r2SCAN+U predicts that orthorhombic AlVBO$_{4}$ in Pnma has a shear modulus of 117 GPa and an E of 290 GPa.

r²SCAN gives cubic intermetallic Y$_{3}$VPd$_{12}$ in Im$\bar{3}$m a shear modulus of 62 GPa and an E of 163 GPa.

r²SCAN predicts that cubic francium telluride Fr$_{2}$Te in Fm$\bar{3}$m has a shear modulus of 4 GPa and an E of 10 GPa.

r2SCAN+U predicts that orthorhombic copper indium oxide CuIn$_{2}$O$_{4}$ in Imma has a shear modulus of 46 GPa and an E of 125 GPa.

r²SCAN predicts that monoclinic NaCaCd$_{2}$GeBi in P2$_{1}$/m has a shear modulus of 24 GPa and an E of 60 GPa.

r2SCAN+U gives RbVF3 in Pm-3m a shear modulus of 41 GPa and an E of 104 GPa.

r²SCAN gives orthorhombic zirconium nitride Zr$_{6}$N$_{7}$ in Cmcm a shear modulus of 132.5 GPa and an E of 336 GPa.

r2SCAN+U predicts that O1-CoO2 in P-3m1 has a shear modulus of 34 GPa and an E of 86 GPa.

r²SCAN gives V4Mn in I4/m a shear modulus of 65 GPa and an E of 174 GPa.

r²SCAN gives orthorhombic vanadium palladium germanide VPdGe in Pnma a shear modulus of 68 GPa and an E of 176 GPa.

r²SCAN predicts that monoclinic CrVSiO$_{5}$ in C2/c has a shear modulus of 98 GPa and an E of 253 GPa.

r²SCAN predicts that trigonal intermetallic Hf$_{2}$ZrTaFe$_{8}$ in P3m1 has a shear modulus of 93 GPa and an E of 232 GPa.